Relaxed structures from a DFT study of Co(Me-amd)2 adsorbed on Si-terminated CoSi2(111) precovered with 8.1 H per nm²

They can include metastable forms and reference structures, such as a clean host or a free molecule. Learned potentials proposed many of the starting structures, and made any amorphous part.

A slab (C8Co49H30N4Si96), relaxed in rev-vdW-DF2 with the first 72 atoms held:
187
Lattice="13.1029 0 0 -6.5515 11.3475 0 0 0 30" pbc="T T F"
Si 4.368 0 6
Si 10.919 0 6
Si 1.092 1.891 6
Si 7.643 1.891 6
Si -2.184 3.783 6
Si 4.368 3.783 6
Si 1.092 5.674 6
Si 7.643 5.674 6
Si -2.184 7.565 6
Si 4.368 7.565 6
Si -5.46 9.456 6
Si 1.092 9.456 6
Co 2.184 0 6.772
Co 8.735 0 6.772
Co -1.092 1.891 6.772
Co 5.46 1.891 6.772
Co 2.184 3.783 6.772
Co 8.735 3.783 6.772
Co -1.092 5.674 6.772
Co 5.459 5.674 6.772
Co -4.368 7.565 6.772
Co 2.184 7.565 6.772
Co -1.092 9.456 6.772
Co 5.459 9.456 6.772
Si 0 0 7.544
Si 6.551 0 7.544
Si 3.276 1.891 7.544
Si 9.827 1.891 7.544
Si 0 3.783 7.544
Si 6.551 3.783 7.544
Si -3.276 5.674 7.544
Si 3.276 5.674 7.544
Si 0 7.565 7.544
Si 6.551 7.565 7.544
Si -3.276 9.456 7.544
Si 3.276 9.456 7.544
Si 2.184 0 9.088
Si 8.735 0 9.088
Si -1.092 1.891 9.088
Si 5.46 1.891 9.088
Si 2.184 3.783 9.088
Si 8.735 3.783 9.088
Si -1.092 5.674 9.088
Si 5.459 5.674 9.088
Si -4.368 7.565 9.088
Si 2.184 7.565 9.088
Si -1.092 9.456 9.088
Si 5.459 9.456 9.088
Co 0 0 9.861
Co 6.551 0 9.861
Co 3.276 1.891 9.861
Co 9.827 1.891 9.861
Co 0 3.783 9.861
Co 6.551 3.783 9.861
Co -3.276 5.674 9.861
Co 3.276 5.674 9.861
Co 0 7.565 9.861
Co 6.551 7.565 9.861
Co -3.276 9.456 9.861
Co 3.276 9.456 9.861
Si 4.368 0 10.633
Si 10.919 0 10.633
Si 1.092 1.891 10.633
Si 7.643 1.891 10.633
Si -2.184 3.783 10.633
Si 4.368 3.783 10.633
Si 1.092 5.674 10.633
Si 7.643 5.674 10.633
Si -2.184 7.565 10.633
Si 4.368 7.565 10.633
Si -5.46 9.456 10.633
Si 1.092 9.456 10.633
Si 6.546 0 12.178
Si 13.097 0.006 12.176
Si 3.277 1.903 12.175
Si 9.832 1.887 12.176
Si 0.002 3.784 12.177
Si 6.565 3.782 12.164
Si -3.277 5.68 12.175
Si 3.284 5.674 12.176
Si -0.001 7.572 12.177
Si 6.564 7.573 12.177
Si 3.276 9.448 12.165
Si -3.281 9.472 12.167
Co 7.652 1.878 12.948
Co 4.38 3.789 12.946
Co 10.913 3.783 12.943
Co 1.101 5.684 12.941
Co -2.186 7.576 12.939
Co 4.386 7.556 12.948
Co 4.363 11.344 12.948
Co 4.362 0.019 12.958
Co 1.098 1.886 12.955
Co 7.648 5.684 12.961
Co -5.465 9.475 12.959
Co 1.087 9.462 12.959
Si 2.187 0.003 13.746
Si -1.089 1.891 13.711
Si 5.464 1.901 13.715
Si 2.189 3.784 13.707
Si 8.738 3.786 13.7
Si -1.093 5.686 13.675
Si 5.472 5.665 13.734
Si -4.362 7.582 13.713
Si 2.19 7.568 13.695
Si -1.102 9.465 13.713
Si 5.458 9.462 13.716
Si 2.193 11.338 13.733
Si 10.953 0.015 15.231
Si 4.351 0.07 15.242
Si 1.124 1.836 15.248
Si 7.679 1.852 15.211
Si 4.335 3.76 15.227
Si 10.876 3.785 15.231
Si 1.105 5.711 15.232
Si 7.7 5.699 15.24
Si -2.167 7.532 15.227
Si 4.386 7.517 15.211
Si 1.038 9.42 15.238
Si 7.587 9.506 15.242
Co -1.063 1.864 16.026
Co 2.19 3.744 16.019
Co -1.104 5.686 15.998
Co 2.218 7.575 16.048
Co 5.474 1.905 16.082
Co 8.711 3.755 16.055
Co 5.472 5.665 16.139
Co -4.373 7.605 16.061
Co -1.125 9.478 16.061
Co 5.441 9.452 16.087
Co -4.361 11.335 16.143
Co 2.182 11.331 16.139
Si -0.048 3.865 16.532
Si 6.544 0 16.567
Si 9.88 1.895 16.621
Si 6.568 3.777 16.588
Si 3.246 5.633 16.606
Si 6.554 7.57 16.568
Si 3.272 9.439 16.587
Si -3.275 9.456 16.564
Si -3.276 5.676 16.778
Si -0.001 7.563 16.772
Si 0.03 0.006 16.923
Si 3.26 1.871 16.914
H 5.894 2.535 17.505
H 8.017 3.743 17.507
H -0.849 5.223 17.458
H -3.96 8.181 17.499
H 2.568 8.165 17.502
H -1.835 9.41 17.5
H 4.681 9.4 17.509
H -3.988 10.684 17.548
H 5.871 4.981 17.555
H 2.572 10.641 17.554
Co 0.844 2.328 17.706
H 9.813 5.667 18.29
H 0.011 7.565 18.284
N 3.575 1.805 18.733
H 7.567 9.243 18.673
N 6.494 11.034 18.74
H -1.978 11.318 18.702
N -0.475 1.897 19.109
N 1.882 3.289 19.086
H -1.273 3.84 19.137
H 0.58 4.939 19.115
C 4.509 0.863 19.337
C 6.851 9.751 19.331
H 5.532 1.265 19.445
C 12.482 0.655 19.506
C 3.035 2.801 19.48
H 5.99 9.073 19.466
H 2.231 5.324 19.612
H 10.72 2.604 19.737
C -1.325 2.915 19.72
C 1.442 4.554 19.668
H 4.142 0.539 20.324
H 4.208 4.366 20.332
H 7.349 9.902 20.303
H 10.574 0.412 20.433
C 3.795 3.389 20.637
C 11.64 0.295 20.698
H 1.147 4.437 20.726
H -1.013 3.143 20.755
H 4.633 2.754 20.94
H 5.241 10.604 21.007
H 3.147 3.565 21.507
H 11.838 0.954 21.554

A slab (C8Co49H30N4Si96), relaxed in rev-vdW-DF2 with the first 72 atoms held:
187
Lattice="13.1029 0 0 -6.5515 11.3475 0 0 0 30" pbc="T T F"
Si 4.368 0 6
Si 10.919 0 6
Si 1.092 1.891 6
Si 7.643 1.891 6
Si -2.184 3.783 6
Si 4.368 3.783 6
Si 1.092 5.674 6
Si 7.643 5.674 6
Si -2.184 7.565 6
Si 4.368 7.565 6
Si -5.46 9.456 6
Si 1.092 9.456 6
Co 2.184 0 6.772
Co 8.735 0 6.772
Co -1.092 1.891 6.772
Co 5.46 1.891 6.772
Co 2.184 3.783 6.772
Co 8.735 3.783 6.772
Co -1.092 5.674 6.772
Co 5.459 5.674 6.772
Co -4.368 7.565 6.772
Co 2.184 7.565 6.772
Co -1.092 9.456 6.772
Co 5.459 9.456 6.772
Si 0 0 7.544
Si 6.551 0 7.544
Si 3.276 1.891 7.544
Si 9.827 1.891 7.544
Si 0 3.783 7.544
Si 6.551 3.783 7.544
Si -3.276 5.674 7.544
Si 3.276 5.674 7.544
Si 0 7.565 7.544
Si 6.551 7.565 7.544
Si -3.276 9.456 7.544
Si 3.276 9.456 7.544
Si 2.184 0 9.088
Si 8.735 0 9.088
Si -1.092 1.891 9.088
Si 5.46 1.891 9.088
Si 2.184 3.783 9.088
Si 8.735 3.783 9.088
Si -1.092 5.674 9.088
Si 5.459 5.674 9.088
Si -4.368 7.565 9.088
Si 2.184 7.565 9.088
Si -1.092 9.456 9.088
Si 5.459 9.456 9.088
Co 0 0 9.861
Co 6.551 0 9.861
Co 3.276 1.891 9.861
Co 9.827 1.891 9.861
Co 0 3.783 9.861
Co 6.551 3.783 9.861
Co -3.276 5.674 9.861
Co 3.276 5.674 9.861
Co 0 7.565 9.861
Co 6.551 7.565 9.861
Co -3.276 9.456 9.861
Co 3.276 9.456 9.861
Si 4.368 0 10.633
Si 10.919 0 10.633
Si 1.092 1.891 10.633
Si 7.643 1.891 10.633
Si -2.184 3.783 10.633
Si 4.368 3.783 10.633
Si 1.092 5.674 10.633
Si 7.643 5.674 10.633
Si -2.184 7.565 10.633
Si 4.368 7.565 10.633
Si -5.46 9.456 10.633
Si 1.092 9.456 10.633
Si 0 0 12.175
Si 6.546 0.005 12.174
Si 3.268 1.901 12.176
Si 9.832 1.888 12.164
Si -0.001 3.783 12.177
Si 6.559 3.784 12.159
Si -3.273 5.673 12.166
Si 3.269 5.677 12.176
Si -0.006 7.577 12.174
Si 6.564 7.575 12.173
Si -3.28 9.472 12.166
Si 3.279 9.458 12.165
Co 7.652 1.887 12.949
Co 4.374 3.792 12.94
Co -2.189 7.576 12.939
Co 4.384 7.561 12.943
Co 4.361 0.018 12.96
Co 10.921 0.01 12.955
Co 1.085 1.885 12.969
Co 10.92 3.772 12.961
Co 1.08 5.687 12.957
Co 7.643 5.683 12.95
Co -5.457 9.469 12.977
Co 1.084 9.464 12.956
Si -1.082 1.882 13.744
Si 5.456 1.904 13.706
Si 2.182 3.787 13.696
Si 8.737 3.787 13.698
Si -1.1 5.687 13.696
Si 5.458 5.666 13.718
Si -4.364 7.577 13.72
Si 2.188 7.572 13.691
Si -1.1 9.472 13.711
Si 5.46 9.463 13.711
Si 2.193 11.342 13.722
Si 2.189 0.006 13.75
Si 10.951 0.018 15.224
Si 4.356 0.058 15.245
Si 7.649 1.867 15.194
Si 4.339 3.764 15.218
Si 10.908 3.751 15.223
Si 7.638 5.686 15.199
Si 4.389 7.531 15.204
Si -2.167 7.565 15.201
Si 1.045 9.429 15.233
Si 1.1 1.842 15.266
Si 1.077 5.723 15.256
Si 7.605 9.488 15.265
Co 2.195 3.752 15.997
Co 2.224 7.585 16.04
Co 2.208 -0.001 16.143
Co 8.736 0.007 16.13
Co -1.048 1.842 16.15
Co 5.48 1.909 16.076
Co 8.73 3.781 16.1
Co -1.133 5.692 16.051
Co 5.469 5.674 16.144
Co -4.367 7.576 16.12
Co -1.113 9.472 16.076
Co 5.442 9.466 16.077
Si 6.546 -0.001 16.569
Si 9.825 1.897 16.6
Si 6.56 3.784 16.586
Si -0.02 3.886 16.575
Si 3.248 5.643 16.579
Si 9.819 5.66 16.578
Si 6.544 7.586 16.582
Si -3.279 9.447 16.576
Si 3.274 9.451 16.573
Si 0.028 7.562 16.786
Si 3.273 1.883 16.907
Si -6.477 11.317 16.937
H 11.158 1.866 17.542
H 5.9 2.533 17.5
H 8.014 3.774 17.526
H -1.827 5.699 17.505
H -3.952 6.933 17.533
H 2.573 8.184 17.494
H -1.844 9.422 17.515
H 4.686 9.424 17.502
H 2.58 10.679 17.536
H 5.845 4.97 17.558
H -3.955 10.712 17.551
Co 0.929 2.372 17.734
H 0.048 7.558 18.299
H 7.634 9.189 18.595
N 3.601 1.842 18.734
H -2.006 11.327 18.731
N 6.582 10.993 18.753
N 1.982 3.405 19.048
H 0.746 5.103 18.992
N -0.251 1.866 19.227
C 4.516 0.888 19.346
C 6.946 9.687 19.293
H 5.552 1.263 19.43
H -0.979 3.825 19.371
H 6.08 9.016 19.438
C 3.119 2.888 19.45
H 2.413 5.449 19.473
C 12.684 0.615 19.587
C 1.594 4.713 19.566
C -0.997 2.894 19.947
H 11.048 2.613 20.085
H 4.387 4.424 20.215
H -5.623 9.802 20.249
H 4.155 0.599 20.347
C 3.917 3.49 20.573
H 1.296 4.662 20.629
H 10.86 0.456 20.691
C 11.933 0.248 20.84
H 4.718 2.823 20.908
H -0.563 3.097 20.942
H 5.482 10.534 21.082
H 3.284 3.75 21.432
H 12.264 0.844 21.703

A slab (C8Co49H30N4Si96), relaxed in rev-vdW-DF2 with the first 72 atoms held:
187
Lattice="13.1029 0 0 -6.5515 11.3475 0 0 0 30" pbc="T T F"
Si 4.368 0 6
Si 10.919 0 6
Si 1.092 1.891 6
Si 7.643 1.891 6
Si -2.184 3.783 6
Si 4.368 3.783 6
Si 1.092 5.674 6
Si 7.643 5.674 6
Si -2.184 7.565 6
Si 4.368 7.565 6
Si -5.46 9.456 6
Si 1.092 9.456 6
Co 2.184 0 6.772
Co 8.735 0 6.772
Co -1.092 1.891 6.772
Co 5.46 1.891 6.772
Co 2.184 3.783 6.772
Co 8.735 3.783 6.772
Co -1.092 5.674 6.772
Co 5.459 5.674 6.772
Co -4.368 7.565 6.772
Co 2.184 7.565 6.772
Co -1.092 9.456 6.772
Co 5.459 9.456 6.772
Si 0 0 7.544
Si 6.551 0 7.544
Si 3.276 1.891 7.544
Si 9.827 1.891 7.544
Si 0 3.783 7.544
Si 6.551 3.783 7.544
Si -3.276 5.674 7.544
Si 3.276 5.674 7.544
Si 0 7.565 7.544
Si 6.551 7.565 7.544
Si -3.276 9.456 7.544
Si 3.276 9.456 7.544
Si 2.184 0 9.088
Si 8.735 0 9.088
Si -1.092 1.891 9.088
Si 5.46 1.891 9.088
Si 2.184 3.783 9.088
Si 8.735 3.783 9.088
Si -1.092 5.674 9.088
Si 5.459 5.674 9.088
Si -4.368 7.565 9.088
Si 2.184 7.565 9.088
Si -1.092 9.456 9.088
Si 5.459 9.456 9.088
Co 0 0 9.861
Co 6.551 0 9.861
Co 3.276 1.891 9.861
Co 9.827 1.891 9.861
Co 0 3.783 9.861
Co 6.551 3.783 9.861
Co -3.276 5.674 9.861
Co 3.276 5.674 9.861
Co 0 7.565 9.861
Co 6.551 7.565 9.861
Co -3.276 9.456 9.861
Co 3.276 9.456 9.861
Si 4.368 0 10.633
Si 10.919 0 10.633
Si 1.092 1.891 10.633
Si 7.643 1.891 10.633
Si -2.184 3.783 10.633
Si 4.368 3.783 10.633
Si 1.092 5.674 10.633
Si 7.643 5.674 10.633
Si -2.184 7.565 10.633
Si 4.368 7.565 10.633
Si -5.46 9.456 10.633
Si 1.092 9.456 10.633
Si -0.001 0 12.175
Si 6.546 0.004 12.174
Si 3.265 1.901 12.176
Si 9.835 1.888 12.166
Si -0.001 3.781 12.177
Si 6.562 3.785 12.16
Si -3.271 5.673 12.168
Si 3.27 5.678 12.177
Si -0.006 7.575 12.174
Si 6.563 7.575 12.171
Si -3.282 9.47 12.162
Si 3.281 9.459 12.165
Co 7.652 1.886 12.948
Co 4.374 3.791 12.937
Co -2.189 7.573 12.94
Co 4.386 7.563 12.944
Co 4.359 0.018 12.957
Co 10.923 0.009 12.96
Co 1.084 1.883 12.973
Co 10.921 3.774 12.963
Co 1.081 5.686 12.958
Co 7.648 5.686 12.954
Co -5.461 9.467 12.971
Co 1.087 9.464 12.954
Si 2.186 0.001 13.748
Si -1.083 1.885 13.747
Si 5.456 1.903 13.704
Si 2.182 3.784 13.696
Si 8.739 3.787 13.698
Si -1.098 5.686 13.698
Si 5.459 5.666 13.713
Si -4.364 7.58 13.724
Si 2.189 7.573 13.69
Si -1.099 9.47 13.704
Si 5.46 9.464 13.718
Si 2.194 11.341 13.722
Si 10.96 0.015 15.232
Si 4.361 0.064 15.237
Si 7.645 1.862 15.193
Si 4.337 3.757 15.214
Si 10.899 3.764 15.231
Si 7.639 5.691 15.202
Si 4.391 7.529 15.205
Si -2.166 7.561 15.2
Si 1.046 9.429 15.23
Si 1.106 1.827 15.277
Si 1.081 5.722 15.257
Si 7.6 9.484 15.253
Co 2.196 3.745 15.997
Co 2.228 7.586 16.039
Co 8.739 0.004 16.129
Co 5.476 1.906 16.077
Co 8.723 3.771 16.093
Co -1.125 5.692 16.058
Co 5.466 5.666 16.128
Co 8.733 7.55 16.136
Co -1.113 9.467 16.062
Co 5.451 9.459 16.096
Co -4.343 11.313 16.138
Co -1.046 1.85 16.151
Si 9.828 1.895 16.596
Si 6.556 3.782 16.587
Si -0.016 3.887 16.572
Si 3.247 5.639 16.574
Si 9.818 5.656 16.587
Si 6.542 7.567 16.589
Si -3.262 9.437 16.57
Si 3.277 9.45 16.576
Si -0.005 11.342 16.565
Si 0.032 7.561 16.783
Si 3.261 1.866 16.901
Si -6.481 11.327 16.945
H 11.157 1.874 17.542
H 5.889 2.54 17.502
H 7.997 3.765 17.523
H 5.852 4.984 17.548
H -1.828 5.685 17.513
H -3.92 8.179 17.536
H 2.572 8.183 17.494
H -1.823 9.408 17.502
H 4.681 9.42 17.512
H -3.968 10.677 17.547
H 2.578 10.677 17.538
Co 0.926 2.386 17.745
H 0.052 7.556 18.296
H 7.56 9.194 18.63
N 3.589 1.814 18.729
H -2.035 11.291 18.717
N 6.557 11.024 18.765
H 0.777 5.111 19.007
N 1.994 3.4 19.055
N -0.267 1.902 19.229
C 4.498 0.851 19.335
H -0.99 3.864 19.348
C 6.892 9.719 19.325
H 5.538 1.216 19.414
C 3.126 2.867 19.45
H 2.449 5.436 19.486
H 6.012 9.071 19.487
C 12.651 0.653 19.589
C 1.622 4.71 19.578
C -1.011 2.94 19.936
H 11.034 2.664 20.078
H 4.408 4.39 20.217
H 4.14 0.562 20.336
H -5.667 9.836 20.275
H 10.801 0.477 20.646
C 3.937 3.455 20.57
H 1.327 4.658 20.642
C 11.875 0.297 20.829
H 4.737 2.781 20.893
H -0.576 3.154 20.929
H 5.439 10.591 21.098
H 3.313 3.71 21.438
H 12.169 0.918 21.687

A slab (C8Co49H30N4Si96), relaxed in rev-vdW-DF2 with the first 72 atoms held:
187
Lattice="13.1029 0 0 -6.5515 11.3475 0 0 0 30" pbc="T T F"
Si 4.368 0 6
Si 10.919 0 6
Si 1.092 1.891 6
Si 7.643 1.891 6
Si -2.184 3.783 6
Si 4.368 3.783 6
Si 1.092 5.674 6
Si 7.643 5.674 6
Si -2.184 7.565 6
Si 4.368 7.565 6
Si -5.46 9.456 6
Si 1.092 9.456 6
Co 2.184 0 6.772
Co 8.735 0 6.772
Co -1.092 1.891 6.772
Co 5.46 1.891 6.772
Co 2.184 3.783 6.772
Co 8.735 3.783 6.772
Co -1.092 5.674 6.772
Co 5.459 5.674 6.772
Co -4.368 7.565 6.772
Co 2.184 7.565 6.772
Co -1.092 9.456 6.772
Co 5.459 9.456 6.772
Si 0 0 7.544
Si 6.551 0 7.544
Si 3.276 1.891 7.544
Si 9.827 1.891 7.544
Si 0 3.783 7.544
Si 6.551 3.783 7.544
Si -3.276 5.674 7.544
Si 3.276 5.674 7.544
Si 0 7.565 7.544
Si 6.551 7.565 7.544
Si -3.276 9.456 7.544
Si 3.276 9.456 7.544
Si 2.184 0 9.088
Si 8.735 0 9.088
Si -1.092 1.891 9.088
Si 5.46 1.891 9.088
Si 2.184 3.783 9.088
Si 8.735 3.783 9.088
Si -1.092 5.674 9.088
Si 5.459 5.674 9.088
Si -4.368 7.565 9.088
Si 2.184 7.565 9.088
Si -1.092 9.456 9.088
Si 5.459 9.456 9.088
Co 0 0 9.861
Co 6.551 0 9.861
Co 3.276 1.891 9.861
Co 9.827 1.891 9.861
Co 0 3.783 9.861
Co 6.551 3.783 9.861
Co -3.276 5.674 9.861
Co 3.276 5.674 9.861
Co 0 7.565 9.861
Co 6.551 7.565 9.861
Co -3.276 9.456 9.861
Co 3.276 9.456 9.861
Si 4.368 0 10.633
Si 10.919 0 10.633
Si 1.092 1.891 10.633
Si 7.643 1.891 10.633
Si -2.184 3.783 10.633
Si 4.368 3.783 10.633
Si 1.092 5.674 10.633
Si 7.643 5.674 10.633
Si -2.184 7.565 10.633
Si 4.368 7.565 10.633
Si -5.46 9.456 10.633
Si 1.092 9.456 10.633
Si 6.554 0.006 12.181
Si 3.287 1.902 12.173
Si 9.834 1.886 12.175
Si 0.002 3.779 12.176
Si 6.567 3.786 12.168
Si -3.277 5.683 12.167
Si 3.268 5.671 12.179
Si -0.01 7.563 12.175
Si 6.559 7.584 12.174
Si 3.276 9.446 12.167
Si -3.281 9.475 12.163
Si 6.551 11.345 12.173
Co 1.11 1.881 12.945
Co 4.383 3.788 12.945
Co 10.915 3.786 12.943
Co 7.642 5.696 12.948
Co -2.188 7.579 12.938
Co 4.385 7.553 12.946
Co 1.082 9.45 12.944
Co 4.365 11.341 12.949
Co 4.365 0.019 12.962
Co 7.655 1.893 12.965
Co 1.079 5.681 12.964
Co -5.46 9.471 12.973
Si -1.084 1.885 13.681
Si 5.472 1.902 13.724
Si 2.189 3.781 13.701
Si 8.742 3.791 13.699
Si -1.104 5.68 13.709
Si 5.46 5.664 13.724
Si -4.366 7.586 13.725
Si 2.186 7.564 13.696
Si -1.098 9.471 13.71
Si 5.456 9.464 13.724
Si 2.191 11.338 13.714
Si 2.191 0 13.752
Si 10.947 0.038 15.25
Si 4.353 0.061 15.245
Si 1.137 1.837 15.243
Si 10.898 3.735 15.23
Si 4.355 3.756 15.232
Si 7.645 5.707 15.201
Si 4.385 7.524 15.209
Si -2.167 7.576 15.194
Si 1.037 9.407 15.224
Si 7.724 1.867 15.252
Si 1.067 5.713 15.268
Si 7.59 9.499 15.256
Co -1.036 1.874 15.965
Co 2.204 3.745 16.004
Co 2.22 7.566 16.047
Co 5.474 1.891 16.086
Co 8.719 3.801 16.054
Co -1.151 5.695 16.062
Co 5.466 5.671 16.142
Co -4.371 7.573 16.126
Co -1.12 9.465 16.071
Co 5.445 9.453 16.088
Co 2.177 11.293 16.063
Co -4.356 11.324 16.153
Si -0.046 3.861 16.531
Si 0.004 11.337 16.547
Si 6.575 3.769 16.575
Si 3.251 5.632 16.588
Si 9.794 5.675 16.58
Si 6.543 7.569 16.591
Si 3.27 9.438 16.571
Si -3.271 9.451 16.583
Si 9.854 1.874 16.76
Si 0.024 7.554 16.794
Si 0.018 0.032 16.923
Si 3.261 1.872 16.914
H 5.9 2.536 17.509
H 9.058 4.394 17.505
H -1.868 5.68 17.515
H -3.934 8.171 17.539
H 2.559 8.175 17.495
H -1.832 9.412 17.512
H 4.667 9.416 17.505
H 2.547 10.677 17.507
H 5.874 4.964 17.55
H -3.991 10.678 17.563
Co 0.877 2.344 17.707
H 9.859 1.838 18.273
H 0.044 7.556 18.307
N 3.569 1.819 18.74
H 7.482 9.246 18.667
N 6.441 11.057 18.734
H -1.99 11.33 18.717
N 1.927 3.364 19.045
H 0.693 5.064 18.98
N -0.412 1.938 19.131
H -1.121 3.909 19.207
C 6.78 9.77 19.329
C 4.497 0.876 19.351
C 12.493 0.7 19.517
H 5.521 1.276 19.461
C 3.062 2.852 19.46
H 2.359 5.406 19.468
H 5.908 9.108 19.474
C 1.537 4.674 19.56
C -1.135 3.001 19.822
H 10.913 2.736 19.991
H 4.125 0.557 20.338
H 4.317 4.382 20.257
H 7.288 9.916 20.297
H 10.626 0.615 20.548
C 3.838 3.448 20.601
H 1.234 4.627 20.621
C 11.684 0.37 20.741
H -0.672 3.238 20.797
H 4.63 2.778 20.951
H 5.187 10.654 20.994
H 3.187 3.705 21.448
H 12.003 0.961 21.612

A slab (C8Co49H30N4Si96, net moment 1.2 μB), relaxed in rev-vdW-DF2 with the first 72 atoms held:
187
Lattice="13.1029 0 0 -6.5515 11.3475 0 0 0 35" pbc="T T F"
Si 4.368 0 6
Si 10.919 0 6
Si 1.092 1.891 6
Si 7.643 1.891 6
Si -2.184 3.783 6
Si 4.368 3.783 6
Si 1.092 5.674 6
Si 7.643 5.674 6
Si -2.184 7.565 6
Si 4.368 7.565 6
Si -5.46 9.456 6
Si 1.092 9.456 6
Co 2.184 0 6.772
Co 8.735 0 6.772
Co -1.092 1.891 6.772
Co 5.46 1.891 6.772
Co 2.184 3.783 6.772
Co 8.735 3.783 6.772
Co -1.092 5.674 6.772
Co 5.459 5.674 6.772
Co -4.368 7.565 6.772
Co 2.184 7.565 6.772
Co -1.092 9.456 6.772
Co 5.459 9.456 6.772
Si 0 0 7.544
Si 6.551 0 7.544
Si 3.276 1.891 7.544
Si 9.827 1.891 7.544
Si 0 3.783 7.544
Si 6.551 3.783 7.544
Si -3.276 5.674 7.544
Si 3.276 5.674 7.544
Si 0 7.565 7.544
Si 6.551 7.565 7.544
Si -3.276 9.456 7.544
Si 3.276 9.456 7.544
Si 2.184 0 9.088
Si 8.735 0 9.088
Si -1.092 1.891 9.088
Si 5.46 1.891 9.088
Si 2.184 3.783 9.088
Si 8.735 3.783 9.088
Si -1.092 5.674 9.088
Si 5.459 5.674 9.088
Si -4.368 7.565 9.088
Si 2.184 7.565 9.088
Si -1.092 9.456 9.088
Si 5.459 9.456 9.088
Co 0 0 9.861
Co 6.551 0 9.861
Co 3.276 1.891 9.861
Co 9.827 1.891 9.861
Co 0 3.783 9.861
Co 6.551 3.783 9.861
Co -3.276 5.674 9.861
Co 3.276 5.674 9.861
Co 0 7.565 9.861
Co 6.551 7.565 9.861
Co -3.276 9.456 9.861
Co 3.276 9.456 9.861
Si 4.368 0 10.633
Si 10.919 0 10.633
Si 1.092 1.891 10.633
Si 7.643 1.891 10.633
Si -2.184 3.783 10.633
Si 4.368 3.783 10.633
Si 1.092 5.674 10.633
Si 7.643 5.674 10.633
Si -2.184 7.565 10.633
Si 4.368 7.565 10.633
Si -5.46 9.456 10.633
Si 1.092 9.456 10.633
Si 0.002 0.005 12.166
Si 6.553 0.004 12.166
Si 3.277 1.896 12.165
Si 9.829 1.895 12.165
Si 0.002 3.786 12.158
Si 6.553 3.786 12.159
Si -3.274 5.677 12.165
Si 3.278 5.678 12.165
Si 0.003 7.569 12.166
Si 6.554 7.569 12.166
Si -3.274 9.46 12.159
Si 3.278 9.46 12.159
Co 4.372 0.01 12.962
Co 10.924 0.009 12.964
Co 1.097 1.893 12.964
Co 7.649 1.893 12.964
Co -2.185 3.788 12.964
Co 4.366 3.788 12.964
Co 1.097 5.682 12.964
Co 7.648 5.682 12.964
Co -2.179 7.566 12.961
Co 4.373 7.566 12.963
Co -5.461 9.462 12.963
Co 1.091 9.462 12.963
Si 2.189 0.003 13.709
Si 8.741 0.003 13.709
Si -1.087 1.901 13.709
Si 5.465 1.901 13.708
Si 2.183 3.788 13.71
Si 8.734 3.788 13.709
Si -1.087 5.676 13.708
Si 5.465 5.676 13.709
Si -4.363 7.575 13.707
Si 2.19 7.575 13.707
Si -1.093 9.463 13.705
Si 5.459 9.462 13.709
Si 4.381 0.028 15.221
Si 10.934 0.027 15.224
Si 1.107 1.866 15.224
Si 7.659 1.866 15.223
Si 4.337 3.784 15.223
Si 10.888 3.783 15.223
Si 1.108 5.697 15.222
Si 7.658 5.7 15.223
Si -2.172 7.539 15.219
Si 4.384 7.54 15.222
Si 1.063 9.459 15.222
Si 7.613 9.457 15.222
Co -1.088 1.899 16.133
Co 5.463 1.9 16.132
Co 2.176 3.783 16.138
Co 8.727 3.782 16.135
Co -1.089 5.666 16.133
Co 5.464 5.667 16.133
Co -4.364 7.573 16.132
Co 2.189 7.573 16.132
Co -1.102 9.458 16.124
Co 5.452 9.456 16.133
Co -4.365 11.341 16.133
Co 2.187 11.34 16.137
Si -0.001 0 16.613
Si 6.549 0.001 16.608
Si 3.276 1.891 16.614
Si 9.827 1.891 16.616
Si -0.001 3.782 16.606
Si 6.552 3.783 16.606
Si -3.277 5.675 16.613
Si 3.277 5.674 16.612
Si -0.003 7.565 16.593
Si 6.552 7.565 16.613
Si -3.277 9.457 16.604
Si 3.278 9.457 16.608
H -0.706 2.564 17.55
H 5.847 2.564 17.549
H 7.96 3.781 17.55
H -0.708 5.002 17.55
H 5.845 5.003 17.549
H -3.977 8.236 17.548
H 2.582 8.234 17.548
H -1.867 9.456 17.543
H -3.981 10.677 17.549
H 1.406 3.783 17.553
H 4.687 9.454 17.55
H 2.577 10.678 17.553
H 0.586 8.794 19.064
H 1.487 6.466 19.404
H 0.885 10.396 19.765
C 0.48 9.396 19.983
H -0.138 6.503 20.103
H -0.603 9.51 20.185
C 0.93 6.407 20.354
H 1.1 5.417 20.792
N 1.18 8.809 21.093
C 1.352 7.498 21.288
H 7.533 0.78 21.46
H 9.192 1.325 21.79
C 8.258 0.966 22.262
H 2.872 5.452 22.374
N 1.964 7.364 22.47
Co 1.905 9.229 22.777
H 7.854 1.78 22.889
N 1.898 11.1 23.017
C 2.335 6.113 23.077
H 1.461 5.559 23.467
H 3.006 6.308 23.924
C 2.625 10.994 24.132
N 2.679 9.695 24.446
H 10.919 0.825 24.545
H 9.391 1.728 24.636
C 9.862 0.763 24.856
H 4.573 9.124 25.226
C 3.499 9.145 25.494
H 3.186 8.113 25.698
H 9.849 0.598 25.942
H 3.397 9.715 26.435
